Calculated properties

We ran r²SCAN on Be3ZnSe4 (I-42m, #121) and found that its formation energy from the elements is -0.90 eV/atom.
When Ga5As3Se3 (Cm, #8) is calculated with r2SCAN+rVV10, the formation energy from the elements is -0.54 eV/atom.
When CoCu3Al4 (P4/mmm) is calculated with r²SCAN, the formation energy from the elements is -0.30 eV/atom.
When Cd(OH)2 (P-3m1) is calculated with r2SCAN+D4, the formation energy from the elements is -1.18 eV/atom. In the lab, Cd(OH)2 (P-3m1) shows a formation enthalpy of -561 kJ/mol (hexagonal, 298 K).
When Mn9Cu6O20 (Cm, #8) is calculated with r2SCAN+U, the formation energy from the elements is -1.56 eV/atom.
When Zr4CN (I41md) is calculated with r²SCAN, the formation energy from the elements is -1.04 eV/atom.
When Al4Ti8C3O (P63/mmc, #194) is calculated with r²SCAN, the formation energy from the elements is -1.02 eV/atom.
We ran r2SCAN+rVV10 on scheelite thorium germanate and found that its formation energy from the elements is -3.08 eV/atom.
When V2ZrO6 (Cm, #8) is calculated with HSEsol, the formation energy from the elements is -2.94 eV/atom.
We ran r²SCAN on PdIrO4 (P2/m) and found that its formation energy from the elements is -0.72 eV/atom.
We ran r2SCAN+rVV10 on perovskite yttrium scandate and found that its formation energy from the elements is -3.92 eV/atom.
We ran r²SCAN on Nb2Li4O5 (Cmmm, #65) and found that its formation energy from the elements is -2.20 eV/atom.